Calculated properties

According to HSE06, a vacancy–hydrogen defect pair (V_Ga–Hᵢ) in zinc-blende GaP (#216) (charge 0, spin 1, about C3v symmetry, nucleus: P with 4 Ga at 2.36 to 2.38 Å, 3.91 Å from the atom with the most spin, mean of 6 alike) (remark: the isotropic part lacks core polarization) has a ³¹P isotropic hyperfine interaction a_iso of 13.4 MHz and a ³¹P anisotropic hyperfine coupling constant b (A∥ = a + 2b) of 8.54 MHz. According to DD-PBE0 on HSE06 geometries, a nitrogen–hydrogen defect pair (N_P–Hᵢ) in zinc-blende InP (#216) (charge 0, spin 1/2, about C3v symmetry, nucleus: P with 4 In at 2.55 Å, 2.55 Å from the atom with the most spin, mean of 3 alike) (remark: the isotropic part lacks core polarization) has a ³¹P isotropic hyperfine interaction a_iso of 106 MHz and a ³¹P anisotropic hyperfine coupling constant b (A∥ = a + 2b) of 17.4 MHz.